First-principles data

Formula; Space group; Case; Functional; Remark; Result
In3GaAs4; R3m; +3.6% uniaxial strain along [0001]; rev-vdW-DF2; -; "E_strain 9.456 meV/atom; uniaxial stress (+ tensile, − compressive) 3.009 GPa"
SnGeSeTe; Pmm2; +1.5% biaxial strain in the (001) plane, other dimensions held; DFT-PBEsol; -; "E_strain 4.186 meV/atom; average of the two in-plane principal stresses (tension taken as positive) 1.694 GPa"
potassium silver selenide (KAg3Se2); C2/m; -1.5% (010) biaxial strain; DFT-PBE; -; "E_strain 1.967 meV/atom; average of the two in-plane principal stresses (tension taken as positive) -0.839 GPa"
zinc telluride; -; +2.4% (001) biaxial strain; DFT-PBEsol; -; "E_strain 6.101 meV/atom; average of the two in-plane principal stresses (tension taken as positive) 1.468 GPa"
Li6CS; P-6m2; +1.5% (0001) biaxial strain; MACE-MPA-0 (machine-learned potential); -; "E_strain 1.953 meV/atom; average of the two in-plane principal stresses (tension taken as positive) 1.663 GPa"
intermetallic AgInCuSn; Pmn21; +2.4% shear, axes [100] and [010]; CHGNet 0.3.0 (machine-learned potential); doubtful: it relaxed to a cell whose proportions differ from the given one's by over 8%; "E_strain 0.142 meV/atom; τ 0.096 GPa"
Sr2SbVO6; Pm; -1% uniaxial strain along [100]; SevenNet-l3i5 (machine-learned potential); -; "E_strain 0.489 meV/atom; uniaxial stress (+ tensile, − compressive) -0.955 GPa"
intermetallic FePt2Ni9; P4/mmm; ε_biax = +3% in the (110) plane, all other strains zero; CHGNet 0.3.0 (machine-learned potential); -; "E_strain 22.92 meV/atom; average of the two in-plane principal stresses (tension taken as positive) 9.820 GPa"
TaW5Mo2; Pm; +1% biaxial strain in the (010) plane; EAM (force field); -; "E_strain 4.794 meV/atom; average of the two in-plane principal stresses (tension taken as positive) 4.694 GPa"
yttrium indium scandium nitride (YInSc5N7); Cm; -1% (001) biaxial strain; DFT-PBEsol; -; "E_strain 3.332 meV/atom; average of the two in-plane principal stresses (tension taken as positive) -4.408 GPa"
HgZnS2; R3m; -2.4% biaxial strain in the (11-20) plane; DFT-PBE; -; "E_strain 8.693 meV/atom; average of the two in-plane principal stresses (tension taken as positive) -2.472 GPa"
Sn2GeSi; Pmm2; ε_biax = +3% in the (001) plane, all other strains zero; GFN1-xTB (tight binding); -; "E_strain 22.05 meV/atom; average of the two in-plane principal stresses (tension taken as positive) 3.971 GPa"